Within r2SCAN+rVV10, the band of the antisymmetric deformation of CH3 bonded to C (6 modes per cell) at the reacting site after the step O-H* + Hf(OEt)4 → O-Hf(OEt)3* + EtOH on hydroxylated (101) face of α-cristobalite SiO2 with 4.9 OH nm⁻² present as single silanols (computational cell 1.6 nm² in area) (remark: not checked against measurements; the product may have lower forms) is found to have an infrared band strength per cell for out-of-plane polarisation of 5.0 km/mol.